## Ra2AsCl [R-3m]
r2SCAN+rVV10 results
energy above hull: 0.0 meV/atom
cohesive energy: 3.83 eV/atom
density: 5.95 g/cm³
formation energy with spin-orbit coupling: -1.897 eV/atom

## NaOsBr6 [C2/c]
r2SCAN+rVV10 results
distance to the next valence band of its spin: 0.00 eV

## Ca3AsN [Pm-3m]
GW (G₀W₀@r2SCAN) results
calculated least direct gap: 1.97 eV
quasiparticle weight at valence top: 0.75
quasiparticle weight at conduction bottom: 0.78
calculated band gap with spin-orbit coupling: 1.93 eV
calculated least direct gap with spin-orbit coupling: 1.93 eV

## In5Au2Ca [Immm]
r²SCAN results
reflectance (450 nm): 70 %
reflectance (550 nm): 71 %
reflectance (633 nm): 73 %
reflectance (650 nm): 73 %

## Rb2Cu(H2P2O7)2·2H2O [P-1]
r²SCAN results
elastic constant (C44): 7.8 GPa
elastic constant (C55): 7.2 GPa
elastic constant (C66): 8.4 GPa
elastic constant (C14): 1.2 GPa
elastic constant (C15): 1.3 GPa
elastic constant (C16): 5.8 GPa

## NiZrGe2 [P4/nmm]
r²SCAN results
electrons per atom (filled shells, Ge 4p): 2.9
band centre from the Fermi level (filled shells, Ge 4p): -3.28 eV

## AlTi2HfN [Cmcm]
r²SCAN results
nearest neighbours (Ti–N): 2.09 Å
nearest neighbours (Hf–N): 2.23 Å
nearest neighbours (Ti–Al): 2.78 Å

## Ga6Au3Y2 [P-62m]
r²SCAN results
plasma frequency: 3.77 eV
rms Fermi velocity: 5.42 ×10⁵ m/s
resistivity times mean free path: 20.8 ×10⁻¹⁶ Ω m²
lowest plasma frequency: 3.25 eV
highest plasma frequency: 4.65 eV
resistivity times mean free path along best axis: 12.3 ×10⁻¹⁶ Ω m²

## BaAu2Al [P63/mmc]
r²SCAN results
interband ε2 (3 eV): 3.8
interband ε2 (5 eV): 4.5

## gamma-manganese selenide
r²SCAN results
nearest neighbours (Mn–Se): 2.53 Å

## Au3Ca2Sb [Fmmm]
r²SCAN results
mean Bader charge (Ca): 1.47 e
mean Bader charge (Au): -0.81 e
mean Bader charge (Sb): -0.51 e

## Sc5P2 [P-1]
r²SCAN results
elastic constant (C11): 98.0 GPa
elastic constant (C12): 68.6 GPa
elastic constant (C13): 37.2 GPa
elastic constant (C22): 157 GPa
elastic constant (C23): 69.0 GPa
elastic constant (C33): 129 GPa

## Ni3Hf4P8 [P-4m2]
r²SCAN results
states at the Fermi level per eV per atom of its element (Hf 5d): 0.23
states at the Fermi level per eV per atom of its element (Ni 3d): 0.38
states at the Fermi level per eV per atom of its element (P 3p): 0.20

## GaRu6Hf5 [Immm]
r²SCAN results
absorption of a small sphere in water (400 to 700 nm): 9.1 μm²/μm³
absorption of a small sphere in water (700 to 1350 nm): 3.6 μm²/μm³

## GaPdMg6Ba2 [R-3m]
r²SCAN results
colour CIELAB (L*): 83
colour CIELAB (a*): -1
colour CIELAB (b*): 3
colour CIELAB (C*): 3

## Fe2ZrP2 [P-3m1]
r²SCAN results
magnetic moment: 0.00 μB/atom